First-principles data

Crystal; Space group; System; Method; Result; lab value
(H3O)NO3; Pna21; -; r2SCAN+rVV10; "density 1.94 g/cm³; energy above competing phases -13 meV/atom; cohesive energy 3.64 eV/atom"; density = 1.816 g/cm³ (orthorhombic, single crystal, 85 K, measured density)
PrAuO2; R-3m; -; r2SCAN+rVV10; "density 8.18 g/cm³; energy above competing phases 121 meV/atom"; -
Cd2Hf(CN2)N2; P-3m1; -; r2SCAN meta-GGA; "density 7.02 g/cm³; energy above competing phases 190 meV/atom; cohesive energy 4.80 eV/atom"; -
Sc2CuN; P4/nmm; -; r2SCAN meta-GGA; "density 4.89 g/cm³; energy above competing phases 60 meV/atom; cohesive energy 5.35 eV/atom; states at Fermi level 0.37 per eV per atom"; -
TaPt2; Cmcm; -; r2SCAN meta-GGA; "density 19.64 g/cm³; energy above competing phases -65 meV/atom; cohesive energy 7.22 eV/atom; states at Fermi level 0.35 per eV per atom"; -
Mo2Tc; I4/mmm; no spin; r2SCAN meta-GGA; "density 10.53 g/cm³; cohesive energy 5.78 eV/atom; states at Fermi level 0.857 per eV per atom"; -
AlF3; P6322; -; r2SCAN meta-GGA; "density 3.59 g/cm³; energy above competing phases 51 meV/atom; cohesive energy 5.38 eV/atom"; AlF3 (R-3c): density = 3.07 g/cm³ (288 to 298 K), cohesive energy = 2067.5 kJ/mol (298 K, standard enthalpy of atomisation)
Zn7Ga24O4N26; Imm2; -; r2SCAN meta-GGA; "density 5.42 g/cm³; energy above competing phases 82 meV/atom; cohesive energy 4.16 eV/atom"; -
Cs2BaPbF6; P21/c; -; r2SCAN meta-GGA; "density 5.13 g/cm³; energy above competing phases 35 meV/atom; cohesive energy 4.30 eV/atom"; -
Ba16NiZn2Si29; Pmm2; -; r2SCAN+rVV10; "density 4.45 g/cm³; energy above competing phases 37 meV/atom; cohesive energy 4.28 eV/atom; states at Fermi level 0.48 per eV per atom"; -
Zr3N2; R-3c; -; r2SCAN meta-GGA; "density 6.93 g/cm³; energy above competing phases 31 meV/atom; cohesive energy 6.91 eV/atom; states at Fermi level 0.38 per eV per atom"; -
CsScO(CO3); P-62m; -; r2SCAN+rVV10; "density 4.13 g/cm³; energy above competing phases 110 meV/atom; cohesive energy 5.92 eV/atom"; -
ordered WGe0.25Si1.75; P4mm; -; r2SCAN meta-GGA; "density 10.21 g/cm³; energy above competing phases 29 meV/atom; cohesive energy 5.95 eV/atom; states at Fermi level 0.06 per eV per atom"; -
Gd6WO12; R-3; -; r2SCAN meta-GGA; "density 8.18 g/cm³; energy above competing phases -19 meV/atom; cohesive energy 7.00 eV/atom"; -
Ta4C3; P63/mmc; -; DFT (PBEsol); "density 14.72 g/cm³; energy above competing phases 48 meV/atom; states at Fermi level 0.25 per eV per atom"; -
Zn2Pt2SnO8; Pnnm; no spin; r2SCAN meta-GGA; "density 8.68 g/cm³; cohesive energy 4.30 eV/atom"; -
Mg8O; F-43m; -; r2SCAN+rVV10; "density 1.85 g/cm³; cohesive energy 2.39 eV/atom; states at Fermi level 0.431 per eV per atom"; -
Hg2GeTe4; I-4; -; r2SCAN+rVV10; "density 7.15 g/cm³; energy above competing phases -15 meV/atom; cohesive energy 2.33 eV/atom"; -
MnTi2O5; C2/c; -; r2SCAN meta-GGA; "density 4.40 g/cm³; energy above competing phases 33 meV/atom; cohesive energy 6.32 eV/atom"; -
Hg5S4O14; C2; -; rev-vdW-DF2; "density 5.77 g/cm³; energy above competing phases 28 meV/atom"; -
Ni9In7Ga2; P6/mmm; -; r2SCAN meta-GGA; "density 8.28 g/cm³; energy above competing phases 29 meV/atom; cohesive energy 3.81 eV/atom; states at Fermi level 0.40 per eV per atom"; -
ErFe2Ge2C; P4/mmm; -; r2SCAN meta-GGA; "density 8.59 g/cm³; energy above competing phases 175 meV/atom; states at Fermi level 0.34 per eV per atom"; -
Ba2NiUO6; Fm-3m; -; r2SCAN+U; "density 7.61 g/cm³; energy above competing phases -11 meV/atom"; -
Os2PoTe3; R-3; -; r2SCAN+rVV10; "density 11.86 g/cm³; energy above competing phases 91 meV/atom; cohesive energy 4.55 eV/atom"; -
wurtzite HgS; -; -; r2SCAN+rVV10; "density 7.54 g/cm³; energy above competing phases 44 meV/atom; cohesive energy 2.11 eV/atom"; "HgS (phase not stated): cohesive energy = 398.3 kJ/mol (298 K); HgS (α (red), P3121): density = 8.17 g/cm³"
LuMoO4; C2/c; -; r2SCAN+U; "density 7.90 g/cm³; energy above competing phases -13 meV/atom"; -
ZnCo2O4; Fd-3m; -; r2SCAN meta-GGA; "density 6.27 g/cm³; energy above competing phases -58 meV/atom; cohesive energy 4.68 eV/atom"; -
CdZnSn2Sb4; I-4; -; r2SCAN+rVV10; "density 5.73 g/cm³; energy above competing phases 4 meV/atom; cohesive energy 2.70 eV/atom"; -
Y3AuO; Cmcm; -; r2SCAN meta-GGA; "density 7.50 g/cm³; energy above competing phases 58 meV/atom; cohesive energy 5.38 eV/atom; states at Fermi level 0.79 per eV per atom"; -
MoCr2C; Cmcm; -; r2SCAN meta-GGA; "density 8.41 g/cm³; energy above competing phases 161 meV/atom; cohesive energy 4.96 eV/atom; states at Fermi level 0.67 per eV per atom"; -
MgRuSe4; P21/c; -; r2SCAN meta-GGA; "density 6.11 g/cm³; energy above competing phases 70 meV/atom; cohesive energy 3.71 eV/atom"; -
Sc13Ni4Ga3; P42/nmc; -; r2SCAN meta-GGA; "density 4.37 g/cm³; energy above competing phases 69 meV/atom; cohesive energy 4.37 eV/atom; states at Fermi level 0.56 per eV per atom"; -